First-principles data

- Ga4Se3S in P63mc: r2SCAN+D4 enthalpy of formation -0.70 eV per atom
- cesium tetraperoxotantalate(V) in I-42m: r2SCAN LTC in the direction of easiest heat flow at 300 K from the phonon Boltzmann equation at the r2SCAN level 0.74 W/mK
- yttrium scandium nitride (YSc2N3) in P-3m1: AMSET without the carriers' screening of phonons (r2SCAN's bands fitted to HSE06's, with spin-orbit coupling) hole mobility at 600 K (AMSET) 38 cm² V⁻¹ s⁻¹, (S²σ)_max for hole doping (AMSET, T = 600 K) 13.5 μW/(cm K²), p-type Seebeck coefficient S (10¹⁹ cm⁻³, 600 K, AMSET) 326 uV/K, peak p-type ZT at 600 K with an assumed lattice thermal conductivity 0.50, hole mobility μh at 600 K along the second-highest-mobility axis (AMSET) 37 cm² V⁻¹ s⁻¹, polar optical phonon scattering rate of holes in the pure crystal at 600 K 90.2 per ps
- radium strontium oxide (RaSr2O3) in P-3m1: r2SCAN G-modulus 47 GPa, E 119 GPa
- Sb3Te2S in P-3m1: r2SCAN+rVV10, with independent particles extinction coefficient k of the film at 193 nm 1.44, n_film(193 nm) 0.94
- vanadium indium carbide (V2InC) in P6_3/mmc: anisotropic Eliashberg theory in r2SCAN anisotropic Migdal–Eliashberg critical temperature Tc (r²SCAN, SOC-corrected where applicable) 0.1 K
- ZrGeSb in P4/nmm, spin-orbit: if heavy: the Boltzmann equation for a metal (r2SCAN, scaled by Ziman's formula, with PBEsol's spin-orbit correction) r2SCAN Ziman electron-phonon resistivity at 77 K, SOC-corrected where applicable 3.69 μΩ-cm
- SrZn2O3 in Immm: Boltzmann equation in r2SCAN proportion of κL due to wave-like phonon tunnelling at 300 K (Boltzmann equation, r2SCAN) 9.70 %, lattice thermal conductivity anisotropy ratio κ_max/κ_min at 300 K (BTE, r2SCAN) 1.22, r2SCAN BTE phonon thermal conductivity κph in the direction of poorest heat conduction at 300 K 4.11 W/mK, mean phonon Γ/ω at 300 K (r2SCAN BTE) 4.99 %, direction-averaged lattice contribution to the thermal conductivity at 300 K from Boltzmann transport theory at the r2SCAN level 4.55 W/mK, mean phonon thermal conductivity κph at 300 K and 20 nm grain size calculated with the r2SCAN functional 2.62 W/mK
- yttrium aluminum nitride (YAl2N3) in Cmc2_1: r2SCAN enthalpy of formation -1.64 eV per atom
- KSbS2 in C2/c: r2SCAN+rVV10 average volume per atom 28.6 Å^3/atom
- Rb2Sb4O11 in C2/m: r2SCAN LTC in the direction of easiest heat flow at 300 K from the phonon Boltzmann equation at the r2SCAN level 2.36 W/mK
- cadmium indium selenide in I-42m: an independent-particle absorption spectrum (r2SCAN, shifted to r2SCAN+rVV10's gap) calculated absorption onset relative to the band gap 0.10 eV
- cesium praseodymium cadmium telluride (CsPrCdTe3) in Cmcm: HSE06 enthalpy of formation -1.31 eV per atom
- Na2GeO3 in Cmc21, temperature: 300, mass of: Na, mass: 6.9: Boltzmann equation in r2SCAN, with Na's mass set to 6.9 wave-like tunneling fraction of the lattice thermal conductivity at 300 K from the Boltzmann transport equation in r2SCAN with the mass of one element altered 4.98 %, Γ_4ph/Γ_total of heat-carrying phonons at 300 K (r2SCAN, BTE, mass of one element changed) 11.0 %, Λ50 at 300 K (phonon BTE, r2SCAN, mass of one element changed) 37.5 nm, lattice thermal conductivity along the a axis at 300 K from the Boltzmann transport equation in r2SCAN with the atomic mass of one element changed 6.21 W/mK, b-axis lattice thermal conductivity at 300 K (BTE, r2SCAN) with the atomic mass of one element changed 6.35 W/mK, r²SCAN Boltzmann transport lattice thermal conductivity κ_lat along c at 300 K with an artificial mass for one element 8.34 W/mK
- ZnMnGa4Se8 in P-4, temperature: 300: Boltzmann equation in PBEsol (remark: without scattering by spins) isotropic average of κph at T = 300 K from the Peierls-Boltzmann equation at the PBEsol level 5.30 W/mK, lowest directional κL at 300 K from the PBEsol phonon Boltzmann transport equation 4.81 W/mK, ratio of κph in the most conductive direction to that in the least conductive (300 K, Boltzmann equation, PBEsol) 1.30
- Sc8C2N3 in C2/m: isotropic Eliashberg theory in r2SCAN isotropic Eliashberg Tc (r2SCAN) 0.0 K
- Pr-Pt compound Pr7Pt3 in P6_3mc: r2SCAN spread of SC gap Δ(k) over the FS, r2SCAN 15 %, r2SCAN superconducting coherence length in the clean limit 106 nm, r2SCAN London penetration depth λL in the clean limit 139 nm, λ⟨ω²⟩ 52.5 meV², r2SCAN logarithmically averaged phonon energy ħω_log 7.6 meV
- imiterite (Ag2HgS2): DD-r2SCANH with spin-orbit coupling calculated band gap 1.52 eV
- scandium zirconium nitride (ScZr4N4) in I4/m, (100)-oriented surface: r2SCAN E_vac − EF 2.74 eV
- La-Co-Zn compound La3CoZn in Pmc2_1: r2SCAN enthalpy of formation -0.08 eV per atom
- Ba-Ag-Ga compound Ba2AgGa7 in P-4m2: r2SCAN magnetic moment per atom 0.00 Bohr magnetons per atom
- calcium bismuth selenide (CaBi2Se4) in Pnma: r2SCAN G-modulus 17 GPa, E 46 GPa
- Nd-Co-Al compound Nd2Co3Al9 in Cmcm: r2SCAN average volume per atom 16.1 Å^3/atom
- AuCu3-type ThSn3: r2SCAN+rVV10 enthalpy of formation -0.47 eV per atom
- hafnium nitride (Hf5N4) in R-3m: r2SCAN ρ_calc 13.64 g/cm^3, signed distance to the hull of all other phases (positive above) 64 meV per atom, E_coh 7.41 eV per atom, N(EF) 0.46 per eV per atom
- calcium gold oxide (CaAuO2) in C2/m: HSE06, on the structure from r2SCAN, of the electrons alone, at long wavelengths optical birefringence from the HSE06 hybrid functional 0.575, index of refraction calculated with HSE06 2.438
- calcite-type scandium orthoborate: r2SCAN Debye average elastic wave velocity (vm) 5.50 km s⁻¹, highest acoustic velocity v_max over all propagation directions 10.38 km s⁻¹, minimum sound velocity over all directions 4.23 km s⁻¹, polycrystalline acoustic impedance 31.6 MRayl, minimum lattice thermal conductivity at 300 K (Cahill model) 1.57 W/mK
- Sc5Pt3 in P63/mcm: r2SCAN+rVV10 G-modulus 22 GPa, E 63 GPa
- Ti-Ta-W compound TiTa4W3 in Pmmm, pair: Ti W: a learned potential energy cost of the most favorable two-atom site exchange from a machine learning interatomic potential, in cells relaxed by that potential and not by DFT -0.07 eV, ΔE of the lowest-energy other atomic arrangement vs. the reference crystal by machine-learning force field (minimal cells, or any cell if clearly more stable than the reference, MLFF-relaxed and not DFT-relaxed) -9 meV per atom
- gallium monosulfide in R3m, temperature: 300, mass of: Ga, mass: 27.0: Boltzmann equation in r2SCAN+D4, with Ga's mass set to 27 wave-like tunneling fraction of the lattice thermal conductivity at 300 K from the Boltzmann transport equation in r2SCAN with the mass of one element altered 0.10 %, Γ_4ph/Γ_total of heat-carrying phonons at 300 K (r2SCAN, BTE, mass of one element changed) 9.6 %, Λ50 at 300 K (phonon BTE, r2SCAN, mass of one element changed) 113.4 nm, lattice thermal conductivity along the a axis at 300 K from the Boltzmann transport equation in r2SCAN with the atomic mass of one element changed 60.42 W/mK, b-axis lattice thermal conductivity at 300 K (BTE, r2SCAN) with the atomic mass of one element changed 60.42 W/mK, r²SCAN Boltzmann transport lattice thermal conductivity κ_lat along c at 300 K with an artificial mass for one element 3.03 W/mK
- ordered Ga0.25Al0.75N in Pm: HSE06 lattice contribution to the thermal conductivity at 300 K, maximum over all directions (Boltzmann transport, HSE06) 175.93 W/mK
- BaSe2S in P-42_1m: r2SCAN average volume per atom 28.2 Å^3/atom